First-principles data

crystal  symmetry  method  result
InAlPSb  P3m1  PET-OMat-S (machine-learned potential)  lowest ω_opt(Γ) (< 0 if imaginary) 47.90 cm^-1
Ge2SeTe  Cm  PET-OMat-S (machine-learned potential)  lowest ω_opt(Γ) (< 0 if imaginary) 70.43 cm^-1
Zn2HgMg2Te5  R3m  PET-OMat-S (machine-learned potential)  lowest ω_opt(Γ) (< 0 if imaginary) 19.45 cm^-1
CuNiCo  I4mm  EAM (force field)  lowest ω_opt(Γ) (< 0 if imaginary) 165.8 cm^-1
Al2InP2As  P3m1  GGA-PBEsol  lowest ω_opt(Γ) (< 0 if imaginary) 54.40 cm^-1
FeMnGe2  P21  SevenNet-l3i5 (machine-learned potential)  lowest ω_opt(Γ) (< 0 if imaginary) 104.7 cm^-1
ordered AlAs0.5Sb0.5  R3m  DFT-LDA  lowest ω_opt(Γ) (< 0 if imaginary) 57.46 cm^-1
ZnAg4MgLi2  R-3m  GGA-PBE  lowest ω_opt(Γ) (< 0 if imaginary) 52.83 cm^-1
Y2ScInN4  P4mm  PET-OMat-S (machine-learned potential)  lowest ω_opt(Γ) (< 0 if imaginary) -29.57 cm^-1
MoW2S5Se  Cm  PET-MAD-S 1.6+D3(BJ) (machine-learned potential)  lowest ω_opt(Γ) (< 0 if imaginary) 132.6 cm^-1
InSc2Y2N5  C2/m  PET-MAD-S 1.6+D3(BJ) (machine-learned potential)  lowest ω_opt(Γ) (< 0 if imaginary) 102.6 cm^-1
ordered NbW0.5Mo0.5  Cmmm  GGA-PBEsol  lowest ω_opt(Γ) (< 0 if imaginary) 94.25 cm^-1
CoMnLi2As2  P-4m2  PET-OMat-S (machine-learned potential)  lowest ω_opt(Γ) (< 0 if imaginary) 118.4 cm^-1
ordered Zr0.5Ti0.5Si  Pmc21  SevenNet-0 (machine-learned potential)  lowest ω_opt(Γ) (< 0 if imaginary) 111.9 cm^-1
MgK2H2F2  I4/mmm  SevenNet-l3i5 (machine-learned potential)  lowest ω_opt(Γ) (< 0 if imaginary) 90.96 cm^-1
InGaSSe  R3m  PET-OMAD-S+D3(BJ) (machine-learned potential)  lowest ω_opt(Γ) (< 0 if imaginary) 43.24 cm^-1
zirconium germanate  Cmmm  GGA-PBEsol  lowest ω_opt(Γ) (< 0 if imaginary) 123.5 cm^-1; mean high-frequency relative permittivity 4.931
Bi2AgCoY2  R3m  PET-OMat-S (machine-learned potential)  lowest ω_opt(Γ) (< 0 if imaginary) 70.74 cm^-1
SnGe4Si  P3m1  PET-MAD-S 1.6 (machine-learned potential)  lowest ω_opt(Γ) (< 0 if imaginary) 46.71 cm^-1
Ti6GaAl5  C2/m  PET-MAD-S 1.6 (machine-learned potential)  lowest ω_opt(Γ) (< 0 if imaginary) 138.2 cm^-1
TaMoN2  P-3m1  GGA-PBEsol  lowest ω_opt(Γ) (< 0 if imaginary) 171.2 cm^-1
IrWO4  Cmmm  GGA-PBEsol  lowest ω_opt(Γ) (< 0 if imaginary) 114.0 cm^-1
ZnSiS3  Cc  GGA-PBEsol  lowest ω_opt(Γ) (< 0 if imaginary) 76.33 cm^-1
Al4InP3As2  R3m  PET-OMat-S (machine-learned potential)  lowest ω_opt(Γ) (< 0 if imaginary) 47.16 cm^-1
AlGaInAs3  P3m1  PET-OMat-S (machine-learned potential)  lowest ω_opt(Γ) (< 0 if imaginary) 43.87 cm^-1
PdPtCo2  Pmmm  GGA-PBE  lowest ω_opt(Γ) (< 0 if imaginary) 88.35 cm^-1
Hf2SnS3Se3  Cm  PET-OMat-S+D3(BJ) (machine-learned potential)  lowest ω_opt(Γ) (< 0 if imaginary) 40.76 cm^-1
Zn5S2SeTe2  Imm2  Stillinger-Weber (force field)  lowest ω_opt(Γ) (< 0 if imaginary) 46.86 cm^-1
MgCdZnO3  P3m1  MACE-MPA-0 (machine-learned potential)  lowest ω_opt(Γ) (< 0 if imaginary) 98.74 cm^-1
ordered In0.5Ga0.5Se  R3m  PET-MAD-S 1.6+D3(BJ) (machine-learned potential)  lowest ω_opt(Γ) (< 0 if imaginary) 45.50 cm^-1
AgAu3Pd2  C2/m  SevenNet-0 (machine-learned potential)  lowest ω_opt(Γ) (< 0 if imaginary) 61.19 cm^-1
Al2AgCo  P4/mmm  GGA-PBEsol  lowest ω_opt(Γ) (< 0 if imaginary) 90.91 cm^-1